PtZnScMg (P4mm, tetragonal) was studied in HSE06 hybrid DFT (remark: doubtful), where its average v<sub>F</sub> equals 5.680 10⁵ m/s.

hexagonal close-packed iridium was studied in WC (remark: doubtful), where its average v<sub>F</sub> equals 5.275 10⁵ m/s.

Within r2SCAN+SOC, LiHf (P4/nmm, tetragonal) (remark: doubtful) is found to have an average v<sub>F</sub> of 3.531 10⁵ m/s.

Within DFT-LDA, TiS (P63/mmc) is found to have an average v<sub>F</sub> of 2.773 10⁵ m/s.

NiAs-type titanium monoselenide ((11-20)-plane biaxial strain: +2%) was studied in HISS (remark: doubtful), where its average v<sub>F</sub> equals 3.329 10⁵ m/s.

Within HISS, Ca3Mg (Pm-3m) (remark: doubtful) is found to have an average v<sub>F</sub> of 5.673 10⁵ m/s.

Within DFT-LDA, InCuNi<sub>2</sub> (P4/mmm, tetragonal) (remark: doubtful) is found to have an average v<sub>F</sub> of 4.271 10⁵ m/s.

BaAu3 (R-3m) was studied in r2SCAN+SOC (remark: doubtful), where its average v<sub>F</sub> equals 7.362 10⁵ m/s.

Ga<sub>2</sub>ScMg (P4/mmm, tetragonal) was studied in r2SCAN meta-GGA (remark: doubtful), where its average v<sub>F</sub> equals 8.253 10⁵ m/s.

Within HISS, LuSi (Cmcm) (on the lattice of HfSi) (remark: doubtful) is found to have an average v<sub>F</sub> of 5.855 10⁵ m/s.

CuAgLaSc (F-43m, cubic) was studied in r2SCAN meta-GGA (remark: doubtful), where its average v<sub>F</sub> equals 3.512 10⁵ m/s.

InNbTa<sub>2</sub> (P4/mmm, tetragonal) (fixed Zr<sub>2</sub>NbIn cell) was studied in HSE06 hybrid DFT (remark: doubtful), where its average v<sub>F</sub> equals 4.008 10⁵ m/s.

YGaAl2 (P4/mmm) was studied in HSE06 hybrid DFT (remark: doubtful), where its average v<sub>F</sub> equals 7.253 10⁵ m/s.

Within GGA-PBEsol, Y2PtNi (P4/mmm) (remark: doubtful) is found to have an average v<sub>F</sub> of 5.981 10⁵ m/s.

Within GGA-PBEsol, ZnZrSb<sub>2</sub> (Amm2, orthorhombic) (fixed ZrAlSb<sub>2</sub> cell) (remark: doubtful) is found to have an average v<sub>F</sub> of 4.972 10⁵ m/s.

AuInAs<sub>2</sub> (P2/m, monoclinic) was studied in r2SCAN+SOC (remark: doubtful), where its average v<sub>F</sub> equals 6.562 10⁵ m/s.

MoGeO2 (R-3m) (-1% uniaxial strain along [11-20]) was studied in r2SCAN meta-GGA, where its average v<sub>F</sub> equals 6.546 10⁵ m/s, its elastic strain energy equals 0.501 meV atom⁻¹ and its uniaxial stress (tension positive) equals -1.812 GPa.

WPt2In (P4/mmm) was studied in HSE06 hybrid DFT (remark: doubtful), where its average v<sub>F</sub> equals 5.896 10⁵ m/s.

Al<sub>2</sub>AgZn (P4/mmm, tetragonal) was studied in v2-sregTM (remark: doubtful), where its average v<sub>F</sub> equals 10.59 10⁵ m/s.

Pt<sub>3</sub>Ba (R-3m, rhombohedral) was studied in SOGGA11 (remark: doubtful), where its average v<sub>F</sub> equals 6.482 10⁵ m/s.

AlZn<sub>3</sub> (C2/m, monoclinic) ((010)-plane biaxial strain: +2%) was studied in GGA-PBEsol (remark: doubtful), where its average v<sub>F</sub> equals 13.32 10⁵ m/s.

AlGaInSc (Pmmm, orthorhombic) was studied in HSE06 hybrid DFT (remark: doubtful), where its average v<sub>F</sub> equals 6.234 10⁵ m/s.

Within r2SCAN meta-GGA, TiW<sub>3</sub> (Fm-3m, cubic) is found to have an average v<sub>F</sub> of 5.868 10⁵ m/s, a direction-averaged Drude plasma frequency of 7.463 eV and an orientationally averaged ρλ figure of merit of 6.338 10⁻¹⁶ Ω m².

Within HISS, CV<sub>2</sub> (P-3m1, trigonal) (-2.4% axial strain in the [11-20] direction) (remark: doubtful) is found to have an average v<sub>F</sub> of 3.951 10⁵ m/s.